First-principles data

K3PuBr7 (Cm) was studied in r2SCAN+rVV10, where its me* equals 20.00 mₑ. Zr2N2Te (Immm) was studied in r2SCAN+SOC, where its energy separation of the spin-split valence bands equals 0.00 meV, its valence-band linear Rashba/Dresselhaus spin-splitting coefficient equals 0.00 eV Å, its CB spin splitting equals 0.00 meV and its spin-splitting parameter α of the conduction band equals 0.00 eV Å. Within r2SCAN meta-GGA, Tl2CuPu3O12 (C2/m) is found to have an electron DOS effective mass of 4.1 mₑ, an effective density of states in the conduction band at room temperature of 2e+20 per cm³, an energy difference from the first conduction band to the next with the same spin of 0.13 eV, an effective mass of holes of 2.1 mₑ, a valence-band density-of-states effective mass of 2.6 mₑ and an effective density of states in the valence band at room temperature of 1.1e+20 per cm³. Sc5Ir4In (P4/mmm) was studied in r2SCAN meta-GGA (remark: metallic, and in good metals electrons carry most of the heat), where its ratio of bulk to shear moduli (K/G) equals 1.80, its P-wave velocity VP equals 4.69 km s⁻¹, its vt equals 2.65 km s⁻¹, its mean sound speed equals 2.95 km s⁻¹, its Debye temperature TD equals 335 K and its minimum lattice contribution to the thermal conductivity equals 0.81 W/mK.